{"compound": "Zr3MoN6", "space_group": "P42/nnm", "method": "r²SCAN", "magnetization M [μB/atom]": 0.00}